Crystal & Symmetry & Case & Theory & Bulk modulus B$_{0}$ [GPa] \\
\hline
MoCo$_{3}$Ni$_{4}$ & #139 & - & EAM (force field) & 162 \\
Cr3Cu & Pm-3n & - & SevenNet-0 (machine-learned potential) & 232 \\
Sn$_{3}$Pb$_{3}$Se$_{2}$Te$_{4}$ & #6 & - & PET-OMat-S (machine-learned potential) & 31 \\
TaNi$_{3}$Ga$_{2}$ & #123 & - & PET-OMat-S (machine-learned potential) & 170 \\
Pd$_{6}$AlIn & #225 & superlattice with a 1 + 1 repeat & PET-OMat-S (machine-learned potential) & 144 \\
TaWCo$_{8}$Cu$_{2}$ & #115 & superlattice with a 1 + 1 repeat & PET-OMat-S (machine-learned potential) & 191 \\
Ta$_{2}$Mo$_{2}$CoIrRh$_{2}$ & #47 & superlattice with a 1 + 1 repeat & DFT (PBEsol) & 282 \\
Bi2TaVO8 & I-4m2 & 1 + 1 superlattice & SevenNet-0 (machine-learned potential) & 124 \\
YAgTe$_{2}$ & #164 & - & DFT (PBEsol) & 58 \\
Fr$_{2}$ZnCdAs$_{2}$ & #187 & superlattice with a 2 + 2 repeat & DFT (PBEsol) & 30 \\
ZrIr$_{2}$Sn & #63 & - & PET-OMAD-S (machine-learned potential) & 175 \\
Ta$_{3}$Pt & #223 & - & PET-MAD-S 1.6 (machine-learned potential) & 182 \\